## FeRh2Ir in Cmmm
r²SCAN results
mean atomic volume: 14 Å3/atom

## PdCuGa in C2/m
r²SCAN results
Ga 4p orbital occupancy per atom: 2.4
gallium 4p band centre (filled states only, Fermi level at zero): -4.12 eV

## Nb2Fe3Pt4 in C2/m
r²SCAN results
mean Bader basin volume V_Bader of Nb: 12.6 Å^3
mean Bader basin volume V_Bader of Fe: 11.2 Å^3
mean Bader basin volume V_Bader of Pt: 18.5 Å^3

## KTlReF6 in P-31c
r²SCAN results
Weiss constant θ: -0.71 K

## V2OF5 in P1
r2SCAN+U results
Pugh's ductility index (B/G): 0.68
longitudinal sound velocity: 4.93 km/s
shear-wave speed cs: 3.47 km/s
mean sound velocity vm: 3.77 km/s
T_Debye: 482 K
minimum phonon thermal conductivity: 1.2 W/m·K

## BaCaGdSbO6 in C2/c
r²SCAN results
energy above the hull (EAH): 52 meV per atom
E_coh: 5.63 eV per atom
crystallographic density Dx: 6.34 g cm⁻³
SOC-corrected formation energy: -2.849 eV per atom

## WNiRh6 in C2/m
r²SCAN results
mean Bader basin volume V_Bader of W: 12.7 Å^3
mean Bader basin volume V_Bader of Ni: 10.8 Å^3
mean Bader basin volume V_Bader of Rh: 14.2 Å^3

## Cs2Ba2USe6 in C2/m
r2SCAN+rVV10 results
energy above the hull (EAH): 72 meV per atom
E_coh: 4.27 eV per atom
crystallographic density Dx: 4.75 g cm⁻³
SOC-corrected formation energy: -1.722 eV per atom

## CuTi3Sn2(PO4)6 in P1
r2SCAN+U results
me*: 16.00 mₑ

## SrCaIn2Br6 in R3
r2SCAN+rVV10 results
mean atomic volume: 36 Å3/atom

## YRhBi in Pnma
r²SCAN results
real part ε1 of the complex permittivity for 633 nm light: 6.0
imaginary part of the dielectric function at 633 nm: 12

## C10H10K2O8S2 in P21/c
HSE results
computed band gap: 3.6 eV

## Mg2MnPd6 in P42/mnm
r²SCAN results
mean Bader basin volume V_Bader of Mg: 5.3 Å^3
mean Bader basin volume V_Bader of Mn: 11.5 Å^3
mean Bader basin volume V_Bader of Pd: 19.0 Å^3

## ThPaSi2O8 in I-4m2
r²SCAN results
conduction-band density-of-states effective mass: 19 mₑ
effective density of states in the conduction band at 300 K: 2.2e+21 cm^-3
energy difference from the first conduction band to the next with the same spin: 0.24 eV
hole effective mass mp*: 33 mₑ
density-of-states mass md* for holes: 16 mₑ
Nv at 300 K: 1.6e+21 cm^-3

## MnIrZnGa in F-43m
r²SCAN results
real part ε1 of the complex permittivity for 633 nm light: -0.08
imaginary part of the dielectric function at 633 nm: 12

## Ta2CuAu in Pmm2
r²SCAN results
enthalpy of formation: 0.0 eV per atom

## BaNi2Sn2O7 in I4/mmm
r2SCAN+U results
conduction-band density-of-states effective mass: 0.31 mₑ
effective density of states in the conduction band at 300 K: 4.3e+18 cm^-3
energy difference from the first conduction band to the next with the same spin: 1.88 eV
hole effective mass mp*: 2.5 mₑ
density-of-states mass md* for holes: 5.0 mₑ
Nv at 300 K: 2.8e+20 cm^-3

## Zr3Ti2Ni3 in P63/mcm
r²SCAN results
net spin moment: 0.0 μ_B/atom

## FeCo4Ir in P4/mmm
r²SCAN results
volume-normalised absorption cross-section of a small spherical particle in water over 400–700 nm: 14 μm²/μm³
volume-normalised absorption cross-section of a small spherical particle in water over 700–1350 nm: 4.3 μm²/μm³

## MnCoP6 in C2/m
r²SCAN results
average partial charge on manganese by Bader partitioning: 0.80 e
average partial charge on cobalt by Bader partitioning: 0.22 e
average partial charge on phosphorus by Bader partitioning: -0.17 e

## Sr4As2Te in Fd-3m
r2SCAN+rVV10 shifted to the HSE06 gap results
static refractive index n(0): 2.28
electronic dielectric constant: 5.21
n at 589 nm: 2.55
direct-transition absorption onset at α = 1 × 10⁴ cm⁻¹: 2.66 eV
computed excess of the optical onset over the energy gap: 0.79 eV
direct-transition absorption onset at α = 10 × 10⁴ cm⁻¹: 2.90 eV

## Rb2ZnI4 in P21/m
r2SCAN+SOC results
SOC-induced valence-band spin splitting: 0.00 meV
spin-splitting parameter α of the valence band: 0.00 eV Å
spin splitting of the conduction band: 0.00 meV
conduction band spin splitting parameter αc: 0.00 eV Å

## V2Ru in C2/m
r²SCAN results
electric field gradient Vzz at Ru: 2.57 ×10²¹ V/m²
Ru-site field-gradient asymmetry parameter: 0.67
size of the Ru NMR quadrupolar coupling CQ: 28.6 MHz
highest pure quadrupole resonance frequency of ruthenium: 8.00 MHz

## Rb2La2USe6 in C2/m
r2SCAN+rVV10 results
electric field gradient Vzz at Rb: -3.54 ×10²¹ V/m²
Rb-site field-gradient asymmetry parameter: 0.14
size of the Rb NMR quadrupolar coupling CQ: 11.4 MHz
highest pure quadrupole resonance frequency of rubidium: 5.73 MHz
electric field gradient Vzz at La: 5.74 ×10²¹ V/m²
La-site field-gradient asymmetry parameter: 0.05